Computed values

trigonal B2AsSb [P3m1], -2.4% biaxial strain in the (0001) plane | GW (G0W0 from PBEsol) | calculated E_gap 1.04 eV
trigonal Ti3Mo3C4Si2 [P3m1], -0.8% biaxial strain in the (0001) plane | PBEsol | calculated E_gap 0.00 eV
rhombohedral Ge2ZrSnO6 [R3m] | HSE06@PBE | calculated E_gap 3.67 eV
monoclinic InGaAlAs3 [Cm] | GW (G0W0 from PBE) | calculated E_gap 1.30 eV
monoclinic lithium bismuthate [C2/m] | PBE0@PBE | calculated E_gap 3.08 eV; vs experiment: LiBiO3 (Pccn): optical gap = 1.7 eV (diffuse reflectance)
cubic perovskite caesium cadmium fluoride | r2SCAN | calculated E_gap 4.08 eV
cubic KNaSe [F-43m] | r2SCAN | calculated E_gap 2.55 eV
rhombohedral In3AlO6 [R3] | PBE | calculated E_gap 1.37 eV
CSi3 [R3m], -1.2% biaxial strain in the (0001) plane | optB86b-vdW | calculated E_gap 0.00 eV
monoclinic Ti4Si3Ge [P2/m], +1.6% uniaxial strain along [001] | rSCAN | calculated E_gap 0.00 eV
orthorhombic lanthanum aluminium oxide [Imma] | HSE06@PBE | calculated E_gap 5.48 eV; vs experiment: LaAlO3 (perovskite): band gap = 5.6 eV (d-state bandgap)
monoclinic W3MoSe6Te2 [Pm] | PBE+D3(BJ) | calculated E_gap 0.75 eV